Task: estimate the r2SCAN result for H at the Σ3 (111)[1-10] symmetric tilt grain boundary (coherent twin) in fcc Ir (interstitial, 5.21 solute atoms per nm²) (remark: the solute's site lies off the boundary plane).
Answer: shortest hydrogen-iridium distance 1.97 Å, Bader charge q$_{B}$ of the H impurity -0.04 e and extra boundary-normal displacement of the grains compared with the clean boundary (positive = expansion) 0.09 Å